First-principles data

| Compound | Symmetry | System | Theory | Remark | Energy measured from that of the P3m1 ordering with an unlike-pair fraction of 9% [meV atom⁻¹] |
|---|---|---|---|---|---|
| MoV2CrN4 | P3m1 | P3m1 atomic arrangement with 4% mixed pairs | TPSS | doubtful: it includes the strain energy of another functional's geometry | -22.69 |